MoN (Pnma), Au replacing Mo (AuMo)
functional: optB86b-vdW on r²SCAN geometries
remark: not checked against measurements; the perfect host can distort, which makes this less sure
heat of solution of gold (references: bulk Au and bulk Mo): 4.84 eV

a 3-atom Co cluster on bare Si(100), with buckled dimers (p(2×2)), lowest form found, unreacted with the surface
functional: r²SCAN+rVV10
remark: this method missed its lab check; an atom lies within the surface; includes a change of depth between the clusters; the intact adatom is only metastable; rests on an intact structure that is metastable against reacting with the surface; the flat form isn't level
detachment energy of one atom to an isolated adatom: 0.40 eV

In-Ga-Zn oxide (amorphous, 10:1:1 metal atomic ratio), In atom (bonded to 6 O; to 5 O without the defect; 2.54 Å from the defect) at interstitial H (charge +1; as a hydroxyl; nearest metals In at 2.5 Å, In at 2.6 Å, In at 2.6 Å, In at 2.8 Å and In at 3.1 Å)
functional: DFT-r2SCAN
remark: not checked against measurements; a learned potential made the glass; includes a lasting rearrangement of the glass; without the cell's charged background, about 0.2 eV higher per unit of positive charge; with the core hole its sign may differ
initial-state In 1s core-level shift (CLS) from the mean In binding energy in the defect-free film: -0.06 eV
initial-state In 1s core-level shift (CLS) from the same atom's binding energy in the pristine structure: -0.02 eV

aqueous scission of the silicon–nitrogen bond in SiF3-NHBH2 (a molecular model for SiBN) by HF in the presence of H3O⁺, with 3 extra water molecules treated explicitly, 1 mol L⁻¹ preassembled etchant, via an associative pathway
functional: LC-ωPBE-D3(BJ)/SMD//B3LYP-D4
remark: this method missed its lab check; in ωB97M-V/SMD it lies below a neighboring minimum, so is no barrier from that side
free energy of the third transition state (Si-N bond breaking) with respect to the isolated reactants at 25 °C: 17.3 kJ/mol

AlN(0001), with NH2 on three in four of the top Al atoms and NH3 on the rest, then modified (NH2 replaced by F: 1.0 per nm²), recoil ejection of F from the surface, F atom 0.80 Å below the topmost atom, with 1 F-Al bond to the surface, recoil along the outward surface normal, 1.00 nm² cell, 0 K
functional: DFT-r2SCAN
F–Al internuclear separation for the bond holding it to the surface before the recoil is applied: 1.73 angstrom
Bader charge on the kicked F atom before the kick: -0.88 e
average QTAIM charge of the Al atoms directly bonded to it before the impulse: 2.42 e

TiO2 (anatase) (001) surface, clean before treatment, with O loss of 3.1 atoms/nm² compensated by 2 Cl per lost O, reaction O(surface) + 2 HCl(g) → 2 Cl(surface) + H2O(g), periodic surface cell, 1.28 nm² in area
functional: RPBE//r²SCAN+rVV10
remark: not checked against measurements; a rebuilt layer, which a real surface needn't reach; the starting surface has a lower form
coverage-averaged reaction energy, 1.6 nm⁻² → this coverage: -0.38 eV

PtSSe (Se/Pt/S, bottom to top) atop monolayer SnS2, AbC AcB stacking, bottom-up stacking notation, uppercase anions, strained into a commensurate 1×1 cell
functional: DFT (LDA)
remark: not checked against measurements
VB edge position relative to E_vac on the upper side: -6.479 eV
conduction band edge Ec relative to the vacuum level on the upper side: -5.951 eV

O/Al(110) at a coverage of 8.9 atoms/nm², recoil ejection of O from the surface, outermost O atom with 2 O-Al bonds to the surface, 11.0 eV recoil along the outward surface normal, 0.90 nm² cell, 0 K, single trajectory
functional: r²SCAN molecular dynamics
magnetisation integrated within the O's atomic spheres at t = 4.78 fs: 0.00 Bohr magnetons
magnetisation integrated within the O's atomic spheres at t = 10.17 fs: 0.00 Bohr magnetons
magnetisation integrated within the O's atomic spheres at t = 15.67 fs: 0.58 Bohr magnetons
magnetisation integrated within the O's atomic spheres at t = 23.82 fs: 0.97 Bohr magnetons
magnetisation integrated within the O's atomic spheres at t = 33.53 fs: 1.06 Bohr magnetons
magnetisation integrated within the O's atomic spheres at t = 45 fs: 1.16 Bohr magnetons

amorphous oxide of In and Zn in the atomic ratio 1:3, Zn atom (bonded to 4 O; 4.00 Å from the defect) at interstitial H (charge -1; as H on metal; nearest metals Zn at 1.6 Å, Zn at 2.4 Å, Zn at 2.4 Å, Zn at 2.7 Å and Zn at 3.2 Å)
functional: DFT-r2SCAN
remark: such values missed their lab check; a learned potential made the glass; usually not the lowest form at this charge; includes a lasting rearrangement of the glass; the sign means little, as η is near 1
⁶⁷Zn quadrupole coupling constant (C_Q): 11.8 MHz
quadrupole asymmetry parameter η: 0.91

bare W(110), C atom (bonded to 2 H, N and C; one of 2 alike) of intact adsorbed SiMe3(NEt2), coverage 0.88 per nm²
functional: r²SCAN on r²SCAN+rVV10 geometries
C Bader charge (ground state): 0.34 e
Bader atomic charge q(C) in the core-hole final state, hole charge counted: -0.75 e
increase in the adsorbate's Bader electron population with the core hole (an overestimate of the charge transfer): 0.46

Al4AsSb3 (P-43m), Cr interstitial defect (Cr_i), ordered phase of the alloy, optimal growth conditions for incorporation, Cr chemical potential -0.13 eV relative to its elemental reference
functional: r²SCAN+rVV10 with HSE06 band edges
remark: a lower state may be missing; not checked against measurements
defect formation energy at the valence band maximum (q = +2): 0.48 eV
defect formation energy at the valence band maximum (q = +1): 0.72 eV
E_form (EF at midgap): 1.43 eV

4H-CSi (P63mc), Rh replacing Si (RhSi), 4H polytype, charge 0, spin 1/2, on the hexagonal site of Si, about Cs symmetry, nucleus: Si with 4 C at 1.84 to 1.89 Å, 3.12 Å from the atom with the most spin, mean of 2 alike
functional: PBEsol on HSE06 geometries
remark: the isotropic part lacks core polarization
isotropic hyperfine constant a(²⁹Si): 6.16 MHz
axial spin-dipolar term b of the ²⁹Si A-tensor (A∥ = a_iso + 2b): -0.45 MHz

AlAs8Ga7 (F-43m), P replacing Al (PAl), ordered alloy
functional: r²SCAN with HSE06 band edges
maximum stable charge state: 2 e
lowest stable charge state: 0.00 e

a shorted capacitor of polar (Pca21) Hf0.5Zr0.5O2 (001) between Ti-ended TiN(111) electrodes, 8 cation planes thick, ordered alloy, rock-salt TiN strained to fit the film, abrupt single-domain model, polarization counted from cubic fluorite, with 1/2 H added for each outermost cation at its top interface, polarized toward the top interface
functional: RPBE on r²SCAN+rVV10 geometries
remark: not checked against measurements; the reference film became distorted at an interface
change in electron barrier height at the top interface relative to the stoichiometric interface: 1.00 eV

luzonite Ga3AlAs4 (P-43m), interstitial W, an ordered alloy
functional: r²SCAN with HSE06 band edges
remark: a lower state may be missing
ZPL energy for hole capture by the 0 charge state: 0.88 eV
reorganisation energy λ for hole capture by a centre of charge 0: 0.14 eV
average phonon energy for hole capture in charge state 0: 26 meV
Huang–Rhys factor (lower bound) for hole capture in the 0 charge state: 5.6
classical barrier height Eb for nonradiative h⁺ capture at q = 0: 0.94 eV
full width at half maximum of the emission band at room temperature for hole capture at charge 0: 0.21 eV

Si4O5N2 on Si(001), added P atom (bonded to 3 Si at 2.24 to 2.26 Å; 0.9 Å into the Si from the interface) at a Si dangling bond (backed by three Si, a centre of the Pb family) with P in place of the Si (charge 0; 0.9 Å into the Si from the interface) in a stack
functional: HSE06 ΔSCF
remark: atoms' shifts narrowly missed their lab check; one small model of the interface
P 2p3/2 peak position in binding energy (zero at the Si VBM, one-point experimental calibration): 128.22 eV

amorphous In-Ga oxide (In:Ga = 3:1), In atom (bonded to 6 O at 2.08 to 2.44 Å), defect-free, quenched sample 8
functional: HSE06 on r²SCAN geometries
remark: such values missed their lab check, which had only other elements; a learned potential made the glass
¹¹⁵In nuclear quadrupole coupling constant (C_Q): 183 MHz

In-Ga-Zn oxide (amorphous, 1:3:2 metal atomic ratio), Zn atom (bonded to 4 O; 3.16 Å from the defect) at an O vacancy (charge 0; the missing O was bonded to 1 In and 2 Ga; nearest metals Ga at 1.6 Å, Ga at 1.8 Å, In at 2.5 Å, Ga at 3.0 Å and Zn at 3.2 Å)
functional: LAK on r²SCAN geometries
remark: such values missed their lab check; a learned potential made the glass
⁶⁷Zn quadrupole coupling constant (C_Q): 14.5 MHz

amorphous Si3N4 with 4.3 NH2/nm² and 4.3 NH/nm², band of the rock of CH3 bonded to N (the 2nd highest in wavenumber of 4 such; one mode per cell) at the reacting site after the step N-H* + Hf(NMe2)4 → N-Hf(NMe2)3* + HNMe2, computational cell 1.2 nm² in area
functional: DFT-PBEsol
remark: such values missed their lab check in r2SCAN+rVV10; one small patch, and a learned potential made the glass; the product may have lower forms
ω_harm: 1171 cm-1

Rh (Fm-3m), surface step with line direction [1-12] on the (110) plane, unreconstructed monolayer-high step modeled by a (13 11 -1) vicinal slab with 13.1 Å terraces, at the Rh site having 6 neighbors within a radius of 3.20 Å
functional: DFT-PBEsol
outward displacement from the bulk position normal to the vicinal surface: -0.16 angstrom
mean bond strain with respect to the bulk crystal: -3.0 %
centre of the occupied d band (εd − EF): -2.24 eV

strained SiO2 etching by H2F3⁻(aq) (ring cluster Si(OH)2O(SiH2O), Si-O bond broken at Si(OH)2-O), 3 additional explicit water molecules, 1 M etchant, associative mechanism
functional: ωB97M-V/SMD//B3LYP-D4
remark: this method missed its lab check; the change with temperature is unreliable
ΔG‡ at 80 °C (maximum rise in G from the reactants or any prior minimum): 34.6 kJ/mol
base-10 logarithm of the per-bond Eyring rate in s⁻¹ at 80 °C and an etchant concentration of 1 mol L⁻¹: 7.8

amorphous SiO2 with 4.1 OH per nm², gain peak (mostly the O-C stretch of CH3 bonded to O) in the infrared difference spectrum (after less before, reacting groups only, field normal to the surface, 20 cm-1 line width) of the step O-H* + SiMe3(OMe) → O-SiMe2(OMe)* + CH4, 1.5 nm² cell
functional: r²SCAN+rVV10
remark: such values missed their lab check in r2SCAN+rVV10; one small patch, and a learned potential made the glass; the product may have lower forms
ω_harm: 1057 cm-1

tetragonal ZrO2:La,Mo (P42/nmc, 12.5% La and 6.25% Mo relative to all cations), fully relaxed Zr26La4Mo2O64 supercell, one special quasi-random structure
functional: DFT (LDA)
remark: not checked against measurements; the tetragonal cell is distorted, and is tetragonal only on average
short lattice constant of the pseudocubic cell: 5.094 angstrom
intermediate-length cell edge in the pseudocubic setting: 5.134 angstrom
longest pseudocubic axis: 5.172 angstrom

AlCl3 adsorbed on Al-terminated Al3Ti(110) precovered with 17.1 Al per nm², 1.4 nm² cell
functional: rev-vdW-DF2
remark: the surface itself rearranges
minimum Al-Al bond length between adsorbate and surface: 2.56 angstrom
shortest Cl-Al distance (adsorbate Cl, surface Al): 2.46 angstrom
longest Al-Cl bond length in the adsorbate: 2.27 angstrom

aqueous-phase reaction between HF and Si(NH2)(SiH3)2(NHSiH3) forming SiH3(NH2) and SiF(NH2)(SiH3)2, 1 M in pure H2O, no dissociation, no explicit solvent waters
functional: LC-ωPBE-D3(BJ)/SMD//B3LYP-D4
remark: checked against only a few measurements; the continuum hydrates HF too weakly
ΔrG(25 °C): -68.0 kJ/mol

lateral Pd diffusion within the coincidence-lattice interface of Cu(111) on N-terminated TiN(111), 4:3 supercell match, relative rotation 30°, with the strain (-2.4% and -2.4%) applied to TiN
functional: DFT-r2SCAN
remark: this method missed its lab check; an idealized interface
segregation energy relative to the most stable site in bulk Cu (negative = favourable): 0.01 eV

alpha-Al2O3, Ca replacing Al (CaAl), charge +2, spin 3/2, about C3 symmetry, nucleus: O with 4 Al at 1.85 to 1.99 Å, 2.65 Å from the atom with the most spin, mean of 3 alike
functional: PBEsol on HSE06 geometries
remark: the ground state is unsure
¹⁷O isotropic hyperfine coupling constant: -0.65 MHz
anisotropic part b of the ¹⁷O hyperfine interaction (A∥ = a_iso + 2b): -2.16 MHz
CQ(¹⁷O): 1.81 MHz
Voronoi spin population of the atom: 0.039 electrons

bulk solid phase of PdCl2 (Pnnm), etch reaction PdCl2(s) + H2(g) → PdHCl(g) + HCl(g)
functional: HSE06-D3(BJ)//r²SCAN+rVV10
remark: only r2SCAN+rVV10 has a lab check's verdict
ΔE_overall per atom removed: 2.98 eV

subsurface interstitial Cl beneath the Mo/Si-terminated tetragonal MoSi2(110) surface, 1.9 chlorine atoms per nm², in the most stable of the sites lying 2.15 to 4.3 Å under the surface
functional: r²SCAN+rVV10 on rescaled rev-vdW-DF2 geometries
remark: the same calculation in rev-vdW-DF2 missed its lab check on pure metals; metastable, as a structure with a displaced host atom lies over 1 eV lower
ΔE_abs(Cl) vs. HCl(g) − ½ H2(g) (< 0 exothermic): 8.68 eV
energy with respect to surface-adsorbed Cl: 10.11 eV

Mo diffusion along the Σ7 (21-30)[0001] symmetric tilt grain boundary in hcp Ru
functional: DFT-PBEsol
remark: the same calculation in r2SCAN missed its lab check
Mo_Ru–V_Ru pair migration barrier along [0001]: 1.65 eV
Mo_Ru–V_Ru pair migration barrier along [4-510]: 2.69 eV

amorphous oxide of Ga and Zn in the atomic ratio 1:2, Ga atom (bonded to 4 O; 3.14 Å from the defect) at an O vacancy holding one H (charge -1; as H on metal; the missing O was bonded to 1 Ga and 2 Zn; nearest metals Zn at 1.4 Å, Ga at 1.6 Å, Zn at 2.3 Å, Zn at 3.2 Å and Zn at 3.3 Å)
functional: HSE06 on r²SCAN geometries
remark: such values missed their lab check; a learned potential made the glass; metals trap two of the electrons, and in HSE06 such forms are almost never as stable as charge +1; the sign means little, as η is near 1
nuclear quadrupole coupling constant C_Q of ⁷¹Ga: 26.7 MHz

hydroxylated bixbyite Y2O3(111), with 3.1 bridging OH per nm², C atom (in C3H9Si; bonded to 3 H and Si; C-Si 1.87 Å; one of 2 alike) of reacted SiMe3Cl (split into C3H9Si (on O) and Cl (on Y)), coverage 0.52 per nm²
functional: PBEsol ΔSCF on r²SCAN+rVV10 geometries
remark: its lab check passed, but had no case like this; other products may be lower
BE(C 1s) relative to E_vac of the surface prior to adsorption (single-line experimental calibration): 288.24 eV